rhombohedral CuIrRhBa (R3m)
functional: DFT-r2SCAN
wavelength (dip in reflectance): 660 nm
reflectance (dip in reflectance): 46 %

tetragonal Pd₂RuSc₃ (P4/mmm)
functional: DFT-r2SCAN
wavelength (dip in reflectance): 390 nm
reflectance (dip in reflectance): 33 %

orthorhombic RhRu₂LaB₂ (Cmmm)
functional: DFT-r2SCAN
wavelength (dip in reflectance): 500 nm
reflectance (dip in reflectance): 44 %

cubic RuMn₂Ge (F4̄3m)
functional: DFT-r2SCAN
wavelength (dip in reflectance): 740 nm
reflectance (dip in reflectance): 47 %

hexagonal BiPdSr (P6₃/mmc)
functional: r²SCAN+rVV10
wavelength (dip in reflectance): 390 nm
reflectance (dip in reflectance): 22 %

TiPdAl5 (P4/mmm)
functional: DFT-r2SCAN
wavelength (dip in reflectance): 440 nm
reflectance (dip in reflectance): 45 %

tetragonal PdNi₂Nb₂ (P4/mbm)
functional: DFT-r2SCAN
wavelength (dip in reflectance): 620 nm
reflectance (dip in reflectance): 50 %

monoclinic Y₄SbAsSe₂ (P2/m)
functional: r²SCAN+rVV10
wavelength (dip in reflectance): 740 nm
reflectance (dip in reflectance): 12 %

monoclinic Al₇Cu₄Y₃ (C2/m)
functional: DFT-r2SCAN
wavelength (dip in reflectance): 440 nm
reflectance (dip in reflectance): 48 %

tetragonal Ir₆HfSc (P4/mmm)
functional: DFT-r2SCAN
wavelength (dip in reflectance): 450 nm
reflectance (dip in reflectance): 40 %

tetragonal GaFeCu₂ (P4/mmm)
functional: DFT-r2SCAN
wavelength (dip in reflectance): 550 nm
reflectance (dip in reflectance): 63 %

BaCaInN (Cmcm)
functional: r²SCAN+rVV10
wavelength (dip in reflectance): 410 nm
reflectance (dip in reflectance): 31 %

tetragonal IrSrGe₂Si (I4mm)
functional: DFT-r2SCAN
wavelength (dip in reflectance): 460 nm
reflectance (dip in reflectance): 41 %

tetragonal Sn₂AlAgSr (I4̄m2)
functional: DFT-r2SCAN
wavelength (dip in reflectance): 410 nm
reflectance (dip in reflectance): 54 %

tetragonal AlMnRu₂ (P4/mmm)
functional: DFT-r2SCAN
wavelength (dip in reflectance): 500 nm
reflectance (dip in reflectance): 48 %

monoclinic Sr₂C₂At (C2/c)
functional: r²SCAN+rVV10
wavelength (dip in reflectance): 420 nm
reflectance (dip in reflectance): 9 %

La2Pd4Sn3Bi (P-4m2)
functional: DFT-r2SCAN
wavelength (dip in reflectance): 460 nm
reflectance (dip in reflectance): 35 %

monoclinic AuPd₅Zr₆ (C2/m)
functional: DFT-r2SCAN
wavelength (dip in reflectance): 410 nm
reflectance (dip in reflectance): 34 %

orthorhombic Zn₅AgBa₆ (Cmmm)
functional: DFT-r2SCAN
wavelength (dip in reflectance): 630 nm
reflectance (dip in reflectance): 44 %

orthorhombic Ga₂MgBaSi (Imm2)
functional: DFT-r2SCAN
wavelength (dip in reflectance): 690 nm
reflectance (dip in reflectance): 50 %

orthorhombic ordered ZnGa₂.₂₅Al₂.₇₅ (Cmmm)
functional: DFT-r2SCAN
wavelength (dip in reflectance): 660 nm
reflectance (dip in reflectance): 85 %

Cu2GeTe2Se (Imm2)
functional: r²SCAN+rVV10
wavelength (dip in reflectance): 570 nm
reflectance (dip in reflectance): 26 %

cubic ZnIrNiTa (F4̄3m)
functional: DFT-r2SCAN
wavelength (dip in reflectance): 510 nm
reflectance (dip in reflectance): 45 %

hexagonal GaNi₃Y₂ (P6₃/mmc)
functional: DFT-r2SCAN
wavelength (dip in reflectance): 660 nm
reflectance (dip in reflectance): 58 %